DFT results

Formula	Case	Theory	Remark	Forward reaction barrier from the adsorbed state [eV]	Transition-state energy relative to the separated reactants [eV]	Reverse reaction barrier relative to the adsorbed product state [eV]	Overall activation energy, largest rise from any state to a later one, with desorption included [eV]
α-cristobalite SiO₂(101) with 4.9 Q3 silanols (single Si-OH) per nm²	reaction O-Mn(iPr-amd)* + N2H4 → O-Mn(NHNH2)* + HiPr-amd (co-reactant's ligand exchange; following O-H* + Mn(iPr-amd)2 → O-Mn(iPr-amd)* + HiPr-amd; the grafted Mn is bonded to one O and one OH of the surface; iPr-amd = N,N'-diisopropylacetamidinato), 1.63 nm² surface cell	HSE06-D3(BJ)//r2SCAN+rVV10	r2SCAN+rVV10 missed its lab check on barriers; a barrierless path may exist; a lower path may exist	0.77	-0.37	0.12	2.00